First-principles data

bare Cu(111), reaction Ru(EtCp)2 → C14H17Ru* + H* (by C-H scission; Ru(EtCp)2 = bis(ethylcyclopentadienyl)ruthenium) at a full inhibitor layer of 1,2-ethanedithiol (bound by ethanedithiol → C2H5S2* + ½ H2; 6.1 per nm²), 1.48 nm² cell / optB88-vdW//r2SCAN+rVV10 (remark: not checked against measurements; a surface atom is drawn up, over an unknown barrier; from a constrained structure, not a true saddle) / energy of the transition state with respect to the separated reactants 1.86 eV / E<sub>TS</sub> − E<sub>IS</sub>, with the adsorbed state as initial state (IS) 2.74 eV / inhibitor-induced shift in transition-state energy (inhibited minus uninhibited surface, each at its best site) 1.69 eV
bare TiN(100) slab, reaction Ru(tmm)(CO)3 → Ru(tmm)(CO)2* + CO* (Ru(tmm)(CO)3 = tricarbonyl(trimethylenemethane)ruthenium) at a full inhibitor layer of 1,3-diisopropylimidazol-2-ylidene (bound by IiPr → C9H15N2* + ½ H2; 1.7 per nm²), in-plane cell area 1.78 nm² / rev-vdW-DF2//r2SCAN+rVV10 (remark: not checked against measurements; its electronic state is in doubt) / ΔE<sub>rxn</sub> (separated reactants → adsorbed products) 0.16 eV
amorphous HfO<sub>2</sub> surface bearing 6.7 OH groups per nm², HfCl4 adsorbed on a full inhibitor layer of 1,2-ethanedithiol (bound by ethanedithiol + OH* → C2H5S2* + H2O; 3.3 per nm²), less one molecule per cell,, in-plane cell area 1.19 nm² / r2SCAN+rVV10 (remark: one patch of a glass that a learned potential made) / minimum interatomic distance between Cl of the adsorbed molecule and Hf of the substrate surface 2.79 Å / minimum interatomic distance between Hf of the adsorbed molecule and O of the substrate surface 2.29 Å / d<sub>min</sub>(Hf_molecule–S_inhibitor) 2.68 Å / precursor Hf height relative to the top of the undisturbed layer (highest heavy atom) -0.3 Å / net molecular charge in the adsorbed state (Bader partitioning) -0.14 e
chlorine-functionalized SiO<sub>2</sub>(101) in the α-cristobalite phase with 4.9 Cl per nm², (cyclopentadienyl)tris(dimethylamido)hafnium adsorbed, in-plane cell area 1.63 nm² / r2SCAN+rVV10 (remark: not checked against measurements) / ΔE<sub>ads</sub> for the molecularly adsorbed state (negative = stable) -0.62 eV
W(110) (clean surface), reaction [C6H6N]* + HfCp2Me2 → Me* + [C6H6N]Hf(C5H5)2Me* (HfCp2Me2 = bis(cyclopentadienyl)dimethylhafnium) at a full inhibitor layer of aniline (bound by aniline → C6H6N* + ½ H2; 2.7 per nm²), in-plane cell area 1.48 nm² / optB88-vdW//r2SCAN+rVV10 (remark: not checked against measurements; from a constrained structure, not a true saddle) / energy of the transition state with respect to the separated reactants -0.63 eV
Mo(110) (clean surface), reaction InCp → In* + C5H5* (InCp = (cyclopentadienyl)indium) at a full inhibitor layer of (dimethylamino)trimethylsilane (bound by SiMe3(NMe2) → SiC5H14N* + ½ H2; 2.0 per nm²), 1.54 nm² surface unit cell, gas-phase pressure of 10 Pa / transition-state theory on r2SCAN+rVV10 (remark: not checked against measurements; a higher saddle may lie on the way; from a constrained structure, not a true saddle; the inhibitors move aside, over an unknown barrier; the top may be a constrained point on the way into the layer; with estimated vibrations) / log10 of the site-normalized net reaction rate in s⁻¹ at 150 °C, with competing channels neglected -2.3 / log10 of the site-normalized net reaction rate in s⁻¹ at 250 °C, with competing channels neglected -1.9 / log10 of the site-normalized net reaction rate in s⁻¹ at 350 °C, with competing channels neglected -1.6
β-Si3N4(0001) with 6.0 Cl and 6.0 NH per nm², bis(cyclopentadienyl)ruthenium adsorbed, 1.50 nm² cell / transition-state theory on ωB97M-V//r2SCAN+rVV10 (remark: not checked against measurements) / Arrhenius activation energy for molecular desorption (250 °C) 0.40 eV / decadic logarithm of the molecular desorption rate constant in s⁻¹ at 150 °C 11.4 / decadic logarithm of the molecular desorption rate constant in s⁻¹ at 250 °C 12.3 / decadic logarithm of the molecular desorption rate constant in s⁻¹ at 350 °C 12.9
(OH + H)/Si(100)-(2×1) (1 OH and 1 H per dimer, all OH on the same side of the row), (cyclopentadienyl)tris(dimethylamido)hafnium adsorbed, in-plane cell area 1.18 nm² / r2SCAN+rVV10 / minimum interatomic distance between N of the adsorbed molecule and H of the substrate surface 1.78 Å
Ir(111) (clean surface), reaction RuCp2 → C10H9Ru* + H* (by C-H scission; RuCp2 = bis(cyclopentadienyl)ruthenium), 1.02 nm² surface unit cell, gas-phase pressure of 10 Pa / transition-state theory on optB88-vdW//r2SCAN+rVV10 (remark: r2SCAN+rVV10 missed its lab check on sticking probabilities; a higher saddle may lie on the way; assumes that the H is carried off; crowded by its periodic images; the adsorbed molecule has a nearly broken bond) / log10 of the site-normalized net reaction rate in s⁻¹ at 150 °C, with competing channels neglected -2.5 / log10 of the site-normalized net reaction rate in s⁻¹ at 250 °C, with competing channels neglected 0.5 / log10 of the site-normalized net reaction rate in s⁻¹ at 350 °C, with competing channels neglected 2.5 / log10 of the site-normalized net reaction rate in s⁻¹ at 450 °C, with competing channels neglected 3.4
Ru(0001) (clean surface), reaction C7H18NSi* + H2 → SiMe3(NEt2) + H* at a full inhibitor layer of (diethylamino)trimethylsilane (bound by SiMe3(NEt2) → SiC7H18N* + ½ H2; 1.9 per nm²), 1.57 nm² surface unit cell, gas-phase pressure of 10 Pa / transition-state theory on optB88-vdW//r2SCAN+rVV10 (remark: r2SCAN+rVV10 missed its lab check on layers' densities and losses; other bonds change too) / k<sub>B</sub> T² d ln k<sub>des</sub>/dT for the gaseous product at 250 °C 0.94 eV / log10 of the desorption rate constant of the gaseous product in s⁻¹ at 250 °C 10.3
bare cubic TaN(100), distorted, trimethoxy(propyl)silane adsorbed, 1.54 nm² cell / r2SCAN+rVV10 (remark: a structure isn't fully relaxed; the ideal slab's distortion is peculiar to this cell) / Δμ<sub>z</sub> of the cell on adsorption, with z along the outward normal and positive meaning positive end outward 0.65 e Å / adsorbate-induced work function shift -0.82 eV / zero-point vibrational energy correction to E<sub>ads</sub> 0.07 eV / ΔS<sub>ads</sub>^harm at 250 °C, 1 bar -264 J/(mol K)
amorphous MoO<sub>3</sub> with 4.1 OH/nm² (model of the native oxide on Mo), bis(ethylcyclopentadienyl)ruthenium adsorbed on a full inhibitor layer of (dimethylamino)trimethylsilane (bound by SiMe3(NMe2) + H* → SiC3H9* + C2H7N; 2.7 per nm²), in-plane cell area 1.46 nm² / transition-state theory on HSE06-D3(BJ)//r2SCAN+rVV10 (remark: not checked against measurements; one patch of a glass that a learned potential made; with estimated vibrations) / Arrhenius activation energy for molecular desorption (250 °C) 0.76 eV / decadic logarithm of the molecular desorption rate constant in s⁻¹ at 150 °C 9.2 / decadic logarithm of the molecular desorption rate constant in s⁻¹ at 250 °C 10.9 / decadic logarithm of the molecular desorption rate constant in s⁻¹ at 350 °C 12.1